Calculated properties

Formula	Case	Functional	Remark	Result
Cu(111) (clean surface)	surface Cu atom (bonded to 9 Cu, and to Pt of the adsorbate; 0.1 Å above the adsorbate-free surface's top heavy atom; one of 3 alike) beside the adsorbed product of the step Pt(MeCp)Me3 → Pt(MeCp)Me2* + Me*, coverage = 1.14/nm2	RPBE ΔSCF on r²SCAN+rVV10 geometries	its lab check passed, but had no case like this; the product may have lower forms	Cu 2p3/2 BE (vs. E_F, one-point calibration to experiment) 932.50 eV; E_B(Cu 2p3/2) − E_B(substrate Cu 2p3/2) -0.31 eV
bare Cu2O(111)	surface Cu atom (bonded to 2 H and O, and to C of the adsorbate; 0.6 Å below the adsorbate-free surface's top heavy atom) beside reacted ZnEt2 (split into C2H5Zn (on Cu and O) and C2H5O (with O from the slab, with no bond to the surface)), coverage 0.81 per nm²	r²SCAN ΔSCF on r²SCAN+rVV10 geometries	its lab check passed, but had no case like this; another termination may be more stable; the surface is metastable, as it has a lower form; includes a rearrangement of the slab; its calibration, in a metal, may not carry over; other products may be lower; less sure for a transition metal in a compound	Cu 2p3/2 BE (vs. E_vac of the adsorbate-free surface, one-point calibration to experiment) 937.95 eV